{"compound": "hexagonal Fe₉C", "space_group": "P6₃mc", "method": "r²SCAN", "self-consistent anisotropy field in r2SCAN [T]": 1.0, "self-consistent magnetic hardness κ in r2SCAN": 0.46, "self-consistent bound on the energy product in r2SCAN [kJ/m³]": 1136, "magnetisation μ0M in r2SCAN [T]": 2.42}